First-principles data

Formula, Symmetry, Method, Result
La2SiCl2, "R-3m, no. 166", r2SCAN+rVV10 shifted to the HSE06 gap, refractive index at 589 nm (across c) 2.06; refractive index at 589 nm (along c) 3.26
La2BiO5, "C2, no. 5", r2SCAN shifted to the HSE06 gap, refractive index at 589 nm (at 30° from a) 2.22; refractive index at 589 nm (at 34° from c) 2.25; refractive index at 589 nm (along b) 2.26
Li3BiS3, "R-3, no. 148", r2SCAN shifted to the HSE06 gap, refractive index at 589 nm (across c) 2.74; refractive index at 589 nm (along c) 2.79
C16H16ClNO3, P21, r2SCAN+rVV10 shifted to the HSE06 gap, refractive index at 589 nm (along b) 1.71; refractive index at 589 nm (at 29° from c) 1.85; refractive index at 589 nm (at 44° from a) 2.24
C26H38N2, "P-1, no. 2", r2SCAN+rVV10 shifted to the HSE06 gap, refractive index at 589 nm (at 52° from b) 1.58; refractive index at 589 nm (at 40° from a) 1.75; refractive index at 589 nm (at 22° from c) 1.79
BaAu2F12, "P1, no. 1", r2SCAN+rVV10 shifted to the HSE06 gap, refractive index at 589 nm (at 24° from a) 1.77; refractive index at 589 nm (at 32° from b) 1.80; refractive index at 589 nm (at 20° from c) 1.80
Tl2HgF4, Cmmm, r2SCAN shifted to the HSE06 gap, refractive index at 589 nm (along a) 1.80; refractive index at 589 nm (along b) 1.82; refractive index at 589 nm (along c) 1.88
K2Ag2GeBr6, "C2/m, no. 12", r2SCAN+rVV10 shifted to the HSE06 gap, refractive index at 589 nm (at 5° from c) 2.13; refractive index at 589 nm (along b) 2.16; refractive index at 589 nm (nearly perpendicular to the bc plane) 2.26
Na3Fe(PO4)2, "C2/c, no. 15", r2SCAN+U shifted to the HSE06 gap, refractive index at 589 nm (at 10° from c) 1.71; refractive index at 589 nm (along b) 1.74; refractive index at 589 nm (at 12° from a) 1.75
K2Au2PaTe4, "C2/m, no. 12", r2SCAN+rVV10 shifted to the HSE06 gap, refractive index at 589 nm (nearly perpendicular to the ab plane) 2.87; refractive index at 589 nm (nearly perpendicular to the ac plane) 3.44; refractive index at 589 nm (at 8° from a) 3.40
CaNbF6, P-1, r2SCAN shifted to the HSE06 gap, refractive index at 589 nm (at 36° from c) 1.46; refractive index at 589 nm (at 56° from a) 1.48; refractive index at 589 nm (at 52° from b) 1.48
Tl2PbSnF6, P1, r2SCAN shifted to the HSE06 gap, refractive index at 589 nm (at 56° from a) 1.89; refractive index at 589 nm (at 57° from c) 1.93; refractive index at 589 nm (at 31° from b) 1.96
Na2SnF4, "C2/c, no. 15", r2SCAN shifted to the HSE06 gap, refractive index at 589 nm (along b) 1.59; refractive index at 589 nm (at 4° from c) 1.61; refractive index at 589 nm (nearly perpendicular to the bc plane) 1.62
Tl2AgTaS4, "P21/c, no. 14", r2SCAN+rVV10 shifted to the HSE06 gap, refractive index at 589 nm (perpendicular to the bc plane) 2.81; refractive index at 589 nm (along b) 2.84; refractive index at 589 nm (along c) 2.92
TlCu(CO3)(OH), P63/m, r2SCAN+rVV10 shifted to the HSE06 gap, refractive index at 589 nm (across c) 1.84; refractive index at 589 nm (along c) 1.91
Ca2Y3NpN6, "C2/m, no. 12", r2SCAN shifted to the HSE06 gap, refractive index at 589 nm (at 24° from c) 2.86; refractive index at 589 nm (at 43° from a) 3.15; refractive index at 589 nm (along b) 3.19
CsCr5S8, "C2/m, no. 12", r2SCAN shifted to the HSE06 gap, refractive index at 589 nm (at 22° from a) 3.28; refractive index at 589 nm (at 37° from c) 3.32; refractive index at 589 nm (along b) 3.43
Rb3Mg2I2Br5, "I4/mmm, no. 139", r2SCAN+rVV10 shifted to the HSE06 gap, refractive index at 589 nm (across c) 1.83; refractive index at 589 nm (along c) 1.86
Cs3NaHg2F8, "P-3m1, no. 164", r2SCAN shifted to the HSE06 gap, refractive index at 589 nm (across c) 1.55; refractive index at 589 nm (along c) 1.61
CsHoW2O8, "P-3m1, no. 164", r2SCAN shifted to the HSE06 gap, refractive index at 589 nm (across c) 1.72; refractive index at 589 nm (along c) 1.76
Rb3Na2NpO6, C2/m, r2SCAN shifted to the HSE06 gap, refractive index at 589 nm (along b) 1.88; refractive index at 589 nm (at 6° from a) 1.88; refractive index at 589 nm (nearly perpendicular to the ab plane) 1.90
C10H12Cl4MnN2, "P-1, no. 2", r2SCAN+rVV10 shifted to the HSE06 gap, refractive index at 589 nm (at 39° from c) 1.60; refractive index at 589 nm (at 34° from b) 1.77; refractive index at 589 nm (at 11° from a) 1.80
YAg2ScSe4, P2/m, r2SCAN shifted to the HSE06 gap, refractive index at 589 nm (perpendicular to the bc plane) 2.96; refractive index at 589 nm (along c) 3.13; refractive index at 589 nm (along b) 3.16
CuTa2O6, "Pmmm, no. 47", r2SCAN shifted to the HSE06 gap, refractive index at 589 nm (along a) 2.24; refractive index at 589 nm (along b) 2.18; refractive index at 589 nm (along c) 2.19
Ti3NbO8, "C2/m, no. 12", r2SCAN+U shifted to the HSE06 gap, refractive index at 589 nm (at 44° from c) 2.41; refractive index at 589 nm (at 4° from b) 2.81; refractive index at 589 nm (at 44° from a) 2.90
Rb2Cd3O4, C2/c, r2SCAN shifted to the HSE06 gap, refractive index at 589 nm (along c) 2.20; refractive index at 589 nm (along b) 2.27; refractive index at 589 nm (perpendicular to the bc plane) 2.31
Na2Ca2OsO6, C2/m, r2SCAN shifted to the HSE06 gap, refractive index at 589 nm (along b) 1.23; refractive index at 589 nm (at 16° from a) 1.86; refractive index at 589 nm (at 34° from c) 2.06
RbU2O6, "Imma, no. 74", r2SCAN+U shifted to the HSE06 gap, refractive index at 589 nm (along a) 2.00; refractive index at 589 nm (along b) 1.99; refractive index at 589 nm (along c) 2.00
K3Pr2ErTe6, "C2/m, no. 12", r2SCAN+rVV10 shifted to the HSE06 gap, refractive index at 589 nm (perpendicular to the ab plane) 2.60; refractive index at 589 nm (along b) 2.95; refractive index at 589 nm (along a) 2.95
K2ScAlO4, "I-4, no. 82", r2SCAN shifted to the HSE06 gap, refractive index at 589 nm (across c) 1.69; refractive index at 589 nm (along c) 1.67
Rb2NpSi3O9, P63/m, r2SCAN shifted to the HSE06 gap, refractive index at 589 nm (across c) 1.62; refractive index at 589 nm (along c) 1.64
K3NpPu3Te8, "R-3m, no. 166", r2SCAN+rVV10 shifted to the HSE06 gap, refractive index at 589 nm (across c) 3.31; refractive index at 589 nm (along c) 2.49